First-principles data

* monoclinic HfO2 (P21/c), Ir on Hf's site, net spin 3 μB at charge +2 and 2 μB at charge +1, in a metastable form at charge +1: HISS (remark: the spin is unsure; such values missed their lab check) vertical optical emission energy, conduction band to defect, charge +2 before capture 4.51 eV, vertical absorption energy for exciting an electron from the defect at charge +1 to the conduction band 6.32 eV
* beta-silicon nitride, Fe at the Si position (Fe$_{\mathrm{Si}}$), net spin 5 μB at charge -1 and 4 μB at charge -2: r²SCAN (remark: such energies were too low in their lab check) vertical optical emission energy, conduction band to defect, charge -1 before capture 1.11 eV, vertical absorption energy for exciting an electron from the defect at charge -2 to the conduction band 2.21 eV, E$_{em}$ for hole capture at q = -2 (vertical, if radiative) 2.77 eV, vertical photoionization energy for hole emission from charge state -1 3.88 eV